Simulation summary

With DFT-LDA, we obtain for the (001) surface plane of ST12 Ge (5.3-Å-thick slab passivated with hydrogen) an electron affinity of 3.01 eV. With PBE0@PBE, we obtain for the (10-10) surface of wurtzite AlSb [P63mc] (15.0 Å film) an electron affinity of 3.30 eV. Measurements on AlSb (zincblende, F-43m) find an electron affinity of 3.65 eV. With DFT (PBE), we obtain for the (110) surface of CdPdO2 [Pmna] (3.5 Å film) an electron affinity of 4.83 eV. Calculations on the (0001) surface plane of InGaO₃ [R-3] (4.7 Å thick film) with PBE+D3(BJ) yield an electron affinity of 3.94 eV.